Simulation summary

Formula & Case & Theory & Net p spin on the atom (in its PAW sphere) [electrons] \\
\hline
zincblende BN & Mg_{B}–Be_{B} complex, charge -1, spin 1/2, about Cs symmetry, nucleus: N with 3 B at 1.50 to 1.52 Å and 1 Mg at 1.85 Å, 2.96 Å from the atom with the most spin & HSE06 & 0.025 \\